Simulation summary

SnSe$_2$-supported ZrSSe layer (Se-Zr-S bottom to top) in the registry halfway between AbC AcB and AbC BaC, site order bottom to top, uppercase = anion, coherently strained layers by HSE06-D3(BJ) on r2SCAN+rVV10 geometries (remark: not checked against measurements; sensitive to the layer spacing, which this method didn't relax) → energy difference relative to the AbC AcB stacking configuration 13.81 meV per unit cell
Al3Sc [Pm-3m], randomly placed Ar atoms on Sc sites, 5.8 per 100 lattice sites, or 23% of the Sc sites by PBEsol (remark: many defects may have changed form on relaxing) → typical Ar–Ar nearest-neighbor distance 3.81 angstrom, typical nearest-neighbor distance from Ar to Sc 4.09 angstrom, typical nearest-neighbor distance from Ar to Al 2.85 angstrom, typical Sc–Sc nearest-neighbor distance 4.05 angstrom, typical nearest-neighbor distance from Sc to Al 2.86 angstrom, typical Al–Al nearest-neighbor distance 2.84 angstrom
reaction TiCpCl3* → TiCpCl2* + Cl* on Al-terminated γ-TiAl(110) precovered with 3.7 CH3CH(CH2)CH3 per nm², lateral cell area: 1.37 nm² by RPBE//rev-vdW-DF2 (remark: the barrier may be too high, as the path starts above the reactants' lowest state; the surface itself rearranges; the layer rearranges into a higher form than its reference, and a lower one may exist; may include a further rebuilding of the surface; it binds differently on the clean surface; the clean surface's value is doubtful) → difference in gas-referenced transition-state energy between the covered and clean surfaces (covered − clean) 2.16 eV
HF-assisted aqueous H$_2$O$_2$ oxidation of Si-H in the SiH(SiH$_3$)$_2$-H model cluster of silicon, microsolvated by 3 additional waters, 1 M etchant with its components preassociated, oxidation in a single step by ωB97M-V/C-PCM//B3LYP-D4 (remark: this method missed its lab check) → Gibbs energy of activation at 25 °C taken as the largest increase from the reactants or any preceding minimum 151.3 kJ mol⁻¹, common logarithm of the transition-state theory (TST) rate per bond per second with 1 molar pre-associated etchant at 25 °C -13.7
IGZO (InGaZnO$_4$) [P2/m], Li$_{Zn}$–Sn$_{Ga}$, Ga and Zn ordered in rows, charge +1, spin 1/2, about C1 symmetry, nucleus: Ga with 5 O at 1.85 to 2.12 Å, 1.97 Å from the atom with the most spin by DD-PBE0 on HSE06 geometries (remark: the isotropic part lacks core polarization) → ⁶⁹Ga isotropic hyperfine coupling -64.8 MHz, ⁶⁹Ga anisotropic hyperfine parameter b (A∥ = a + 2b) -1.05 MHz
HZO (HfZrO$_4$) [Pc], Si$_{Hf}$–W$_{Hf}$, polar orthorhombic phase, Hf and Zr in alternate (001) planes, charge -1, spin 3/2, about C1 symmetry, nucleus: O with 1 Zr at 2.09 Å, 1 W at 2.13 Å and 1 Hf at 2.14 Å, 2.13 Å from the atom with the most spin by PBEsol on HSE06 geometries (remark: the sign means little, as η is near 1) → ¹⁷O quadrupole coupling constant -1.97 MHz
reaction NbCp2* → Nb(Cp)* + (Cp)* on Si-terminated NbSi2(10-12) by harmonic transition-state theory on r2SCAN+rVV10//rev-vdW-DF2 (remark: the same calculation in rev-vdW-DF2 missed its lab check on barriers; an adsorbate's ring lies on the surface, and has nearly left its metal) → 200 °C forward rate constant, log10(k/s⁻¹) 10.6, 300 °C forward rate constant, log10(k/s⁻¹) 11.1, 400 °C forward rate constant, log10(k/s⁻¹) 11.4
cubic gallium phosphide, Cu$_{Ga}$, charge -1, spin 1/2, about C1 symmetry, nucleus: P with 4 Ga at 2.36 to 2.38 Å, 5.89 Å from the atom with the most spin, mean of 2 alike by r2SCAN on HSE06 geometries → ∫(ρ↑ − ρ↓) dV over the atom's Voronoi cell 0.027 electrons
bilayer of GaSe-type Ga2SeTe (Te-Ga-Ga-Se from the bottom) on SnSe2 in AbC CaaC stacking, site order bottom to top, uppercase = anion, coherently strained layers by rev-vdW-DF2 (remark: not checked against measurements; rough, as the gap is nearly or fully closed) → potential step (top vacuum minus bottom vacuum) 136.9 mV
α-cristobalite SiO2(101) with 4.9 single silanols per nm², band of the symmetric Ga-C stretch of CH3 bonded to Ga (one mode per cell) at the reacting site after the step Hf-O-H* + GaMe3 → Hf-O-GaMe2* + CH4 (earlier: HfCl4 binds at O-H and loses Cl as HCl, then H2O replaces the grafted group's Cl with OH, releasing HCl (three times)), 1.6 nm² cell by PBEsol (remark: the product may have lower forms) → mean bond length ⟨r⟩ of the stretching bonds 1.945 angstrom
amorphous indium gallium oxide with an atomic In:Ga ratio of 1:5, Ga atom (bonded to 4 O; 2.61 Å from the defect) at an O vacancy (charge 0; the missing O was bonded to 1 In and 2 Ga; nearest metals Ga at 1.4 Å, In at 1.7 Å, Ga at 2.6 Å, Ga at 3.5 Å and Ga at 3.5 Å) by LAK on r2SCAN geometries (remark: such values missed their lab check; a learned potential made the glass; includes a lasting rearrangement of the glass) → quadrupole interaction constant C_Q of the ⁷¹Ga nucleus -17.2 MHz
a-InGaZnO (In:Ga:Zn = 4:1:1), O atom (bonded to 3 In and 1 Zn; 3.55 Å from the defect) at an O vacancy (charge +2; the missing O was bonded to 2 In and 1 Ga; nearest metals In at 2.0 Å, Ga at 2.1 Å, In at 2.7 Å, Zn at 3.1 Å and Ga at 3.1 Å) by LAK on r2SCAN geometries (remark: such values missed their lab check; a learned potential made the glass) → C_Q(¹⁷O) -2.86 MHz
amorphous In-Ga-Zn oxide (In:Ga:Zn = 1:3:6), O atom (bonded to 1 Ga and 3 Zn; 2.93 Å from the defect) at an O vacancy holding two H (charge 0; as two H on metals; the missing O was bonded to 1 Ga and 3 Zn; nearest metals Ga at 1.6 Å, Zn at 2.1 Å, Zn at 2.2 Å, Zn at 2.7 Å and Zn at 3.4 Å) by r2SCAN (remark: not checked against measurements; a learned potential made the glass; with the core hole its sign may differ) → O 1s BE shift (initial state only) vs. mean O BE of the defect-free film 0.26 eV, initial-state O 1s core-level shift (CLS) from the same atom's binding energy in the pristine structure -0.04 eV
InP [F-43m], ordered alloy with Be on 1 of 8 In sites, neutral In7BeP8 cell of symmetry F-43m, in shear on (111) along [11-2], other stresses relaxed by r2SCAN (remark: not checked against measurements; earlier instabilities weren't tested) → solute-induced relative change in the ideal shear strength (ISS) of the host 3.9 %
the product complex of the gas-phase protolysis Sc(N(CH3)2)3 + HI → Sc(N(CH3)2)2I + HN(CH3)2, singlet by r2SCAN-D4//ωB97X-D3(BJ) (remark: not checked against measurements) → ΔH_298 with respect to the isolated reactants -256.8 kJ mol⁻¹
bare CoSi$_2$(111) slab whose topmost trilayer is Si–Co–Si, C atom (bonded to 3 H and C) of intact adsorbed HNEtMe, coverage = 0.91/nm2 by r2SCAN on r2SCAN+rVV10 geometries → Bader charge on C in the ground state 0.06 e
(0001) face of bare ruthenium, ordered monolayer of the alcohol C10H5F17O (R-OH → RO* + ½ H2, R = 1H,1H,2H,2H-perfluorodecyl), molecules packed at 2.27 per nm², 1 to a cell by optB88-vdW on rev-vdW-DF2 geometries (remark: not checked against measurements; noisy by about 0.05 eV) → substrate workfunction (WF) before SAM deposition 5.32 eV
4H-silicon carbide, Cl$_{C}$–Sc$_{Si}$, 4H polytype, charge -1, spin 1/2, on the hexagonal site of C and the quasi-cubic site of Si, about C1 symmetry, nucleus: Sc with 3 C at 2.06 to 2.14 Å and 1 Cl at 2.33 Å, part of the defect, 3.7 Å from the atom with the most spin by PBEsol on HSE06 geometries (remark: not checked against measurements) → nuclear quadrupole coupling constant of ⁴⁵Sc -29.3 MHz
the reaction dmap* + CH3CH2OH* → Hdmap* + CH3CH2O* on Ni(111), Hdmap: 1-dimethylamino-2-propanol, dmap: 1-dimethylamino-2-propoxide by rev-vdW-DF2 (remark: the saddle has no imaginary mode on a rigid slab) → breaking O-H bond distance at the TS 1.45 angstrom, transition-state O–H distance for the bond being formed 1.05 angstrom, net Bader charge on the adsorbate in the activated complex -0.48 e, ΔZPE‡ (forward) -0.05 eV
amorphous indium gallium oxide with an atomic In:Ga ratio of 3:1, O atom (bonded to 3 In; 3.92 Å from the defect) at an O vacancy with one H 3.2 Å away (charge -1; as H on metal; the missing O was bonded to 4 In; the metals nearest to the vacant site are In at 1.8 Å, In at 1.8 Å, In at 2.4 Å, In at 3.8 Å and In at 3.8 Å) by LAK on r2SCAN geometries (remark: such values missed their lab check; a learned potential made the glass; metals trap two of the electrons, and in HSE06 such forms are almost never as stable as charge +1) → C_Q(¹⁷O) 2.78 MHz
the aqueous reaction HF + Si(OH)2(OSiH3)(CH2NH2) → SiF(OH)2(CH2NH2) + SiH3(OH), undissociated molecules at 1 mol/L in pure water, no explicit solvent by PBE0-D3(BJ)/SMD//B3LYP-D4 (remark: checked against only a few measurements; the continuum hydrates HF too weakly) → Gibbs free energy change for the reaction at 25 °C -29.4 kJ mol⁻¹
clean MgO(100), surface Mg atom (bonded to 5 O, and to N of the adsorbate; 0.1 Å above the adsorbate-free surface's top heavy atom; one of 2 alike) beside intact adsorbed SiH2(NHtBu)2, coverage = 0.71/nm2 by HSE06 ΔSCF on r2SCAN+rVV10 geometries (remark: its lab check passed, but had no case like this; its calibration, in a metal, may not carry over) → Mg 2p3/2 binding energy (referenced to the vacuum level of the adsorbate-free surface, calibrated to one measured line) 53.77 eV
AlI$_2$* + CuCl* → AlClI$_2$* + Cu* reaction on the θ phase of CuAl$_2$, (101) surface, Al/Cu-terminated by rev-vdW-DF2 (remark: this method missed its lab check; the saddle is only one stage's, and another may be higher; DFT didn't follow the whole path) → ΔE‡ from the separately adsorbed reactants 0.03 eV
vitreous Si$_2$N$_2$O, reaction Si-O + H2S → Si-SH + H-O of one molecule with one Si-O bond, at one 1.63 Å bond selected for low transition-state and product energies, attacked Si coordinated by 3 O and 1 N, leaving O by 2 Si, Si–O–Si angle 120° by PBE0-D3(BJ) on r2SCAN+rVV10 geometries (remark: not checked against measurements; a learned potential made the glass) → initial-state energy (molecule next to the bond) referenced to the free gas and the bare glass -0.06 eV
a shorted capacitor of wurtzite Zn0.67Mg0.33O (0001) between Ti-ended TiC(111) electrodes, 8 cation planes thick, ordered alloy with zigzag chains of the rarer cation, rock-salt TiC strained to fit the film, single domain by r2SCAN+rVV10 (remark: not checked against measurements; the electrode is strained by up to 6.1%; an interface reacted) → out-of-plane lattice strain in the center of the film relative to bulk under the same in-plane strain 0.5 %
perovskite BaTiO$_3$ with 2 substitutional Na_Ba and 1 V_O in 8 formula units, lowest-energy configuration found, zero stress, space group Pm by r2SCAN+rVV10 (remark: not checked against measurements) → maximum O displacement from the ideal position 0.20 angstrom
2H-MoTe$_2$ (P63/mmc) substitutionally doped with niobium to 5.4×10²⁰ cm⁻³ (4.17% of the molybdenum sites), layered bulk, neutral dopants in a periodic supercell, undoped r2SCAN+rVV10 lattice parameters, without SOC by LAK on r2SCAN+rVV10 geometries (remark: the same calculation in HSE06 missed its lab check) → computed energy gap change due to doping, between the band edges of host character -0.025 eV
cyclic CH(CH$_3$)CH$_2$CH$_2$CH$_2$CH$_2$ adsorbed on the Si-terminated HfSi(210) surface (lattice parameters b < c < a) by rev-vdW-DF2 → ΔE$_{ZPE}$ upon adsorption -0.03 eV, net Bader charge of the adsorbate -0.09 e, change in work function due to adsorption of one adsorbate per 1.07 nm² -0.46 eV, highest-frequency harmonic mode of the adsorbate 3005 cm⁻¹
germanium-I, Al$_{Ge}$–In$_{Ge}$, total spin moment of 0 μB in the 0 charge state and 1 μB in the -1 charge state by HISS (remark: the pair isn't bound at some charges; this method missed its lab check) → (0/1-) acceptor level above the valence band 0.21 eV, (0/1-) acceptor level below the conduction band 0.85 eV
Ru_Sc substitutional defect at the coincidence-site interface of Al$_3$Sc(111) and TiN(111), the latter N-terminated, interfacial solute density of one atom per 0.87 nm², 1:4 surface cells in coincidence at 0°, TiN side strained by -3.4% and -3.4% by r2SCAN (remark: not checked against measurements; an idealized interface, with no sites tried inside the TiN; the conductor would break within itself first) → E$_{seg}$^FS, substitutional solute from bulk Al$_3$Sc to the Al$_3$Sc fracture surface (negative = bound) -1.27 eV
Al-substituted Si site at the coincidence heterointerface of Si-terminated CoSi$_2$(111) with two-layer graphene, most open Si lattice site, one substitutional solute per 1.10 nm² of interface, 3:7 surface-cell coincidence, 10.9° rotation between lattices, graphene strain 0.1% / 0.1% by r2SCAN+rVV10 (remark: not checked against measurements; an idealized interface, with no sites tried inside the graphene) → energy of the segregated solute minus that of the solute on a substitutional site in bulk CoSi$_2$ 0.11 eV
[Hf(C$_3$H$_6$NO$_3$)(OH)$_3$(H$_2$O)] in water, distorted octahedral, singlet, ligand bound by 1 alcohol O and 1 carboxyl O, protonated at amine N; ligand, in any protonation state: L-serinate by B3LYP-D4/C-PCM with no outer waters → Hf–O bond length to the ligand's alcohol group 2.047 angstrom, Hf–O coordination distance for the bound carboxyl group 2.236 angstrom, shortest Hf–O(hydroxo) bond distance 2.028 angstrom, longest Hf–OH bond length 2.038 angstrom, Hf–O$_w$ bond distance 2.431 angstrom